With r2SCAN+rVV10, we obtain for the reaction O-AlCl2* + H2O → O-AlCl(OH)* + HCl (co-reactant's ligand exchange; following O-H* + AlCl3 → O-AlCl2* + HCl; the grafted Al is bonded to one O and two OH of the surface) on hydroxylated α-Al₂O₃(0001) with 15.3 bridging OH/nm² (surface supercell of 1.37 nm²) an Al-O internuclear distance across the new bond in the optimized product structure of 1.78 Å.
With r2SCAN+rVV10, we obtain for the reaction O-H* + Al(iBu)3 → O-Al(iBu)2* + isobutane (Al(iBu)3 = triisobutylaluminium) on amorphous SiO₂ with 4.1 OH/nm² (supercell area of 1.45 nm²) (remark: one patch of a glass that a learned potential made; the reference surface relaxed to a lower form; the slab has a lower form) a length of the Al-O bond created by the reaction, measured in the product of 1.84 Å.